| Formula | Symmetry | System | Method | Remark | Result |
|---|---|---|---|---|---|
| monoclinic HfO2 | - | As_O, on the O site with 3 Hf neighbours at a mean 2.08 Å, net spin 0 μB at charge +7 and 1 μB at charge +6 | HISS | it has rearranged away from the named sites; one charge is never the lowest (negative U); an unsure charge correction | configuration coordinate displacement ΔQ for the +7/+6 transition 6.56 amu^½ Å; largest single-atom relaxation between charge states +7 and +6 0.62 angstrom |
| Si | - | Rh_i, net spin 2 μB at charge +1 and 1 μB at charge 0 | HISS | - | configuration coordinate displacement ΔQ for the +1/0 transition 1.68 amu^½ Å; largest single-atom relaxation between charge states +1 and 0 0.14 angstrom |
| 4H-SiC | P63mc | (F_C–V_Si) defect complex, on the hexagonal site of C and the quasi-cubic site of Si, net spin 1 μB at charge 0 and 0 μB at charge -1 | HSE06 hybrid DFT | - | configuration coordinate displacement ΔQ for the 0/-1 transition 0.74 amu^½ Å; largest single-atom relaxation between charge states 0 and -1 0.07 angstrom |
| β-Si3N4 | - | Cr_Si, net spin 1 μB at charge +1 and 2 μB at charge 0 | HSE06 hybrid DFT | - | configuration coordinate displacement ΔQ for the +1/0 transition 0.84 amu^½ Å; largest single-atom relaxation between charge states +1 and 0 0.08 angstrom |
| α-quartz SiO2 | - | As_O, net spin 0 μB at charge +1 and 1 μB at charge 0 | DD-r²SCAN | the spin is unsure; a lower electronic state was found; a lower state was found | configuration coordinate displacement ΔQ for the +1/0 transition 2.83 amu^½ Å; largest single-atom relaxation between charge states +1 and 0 0.24 angstrom |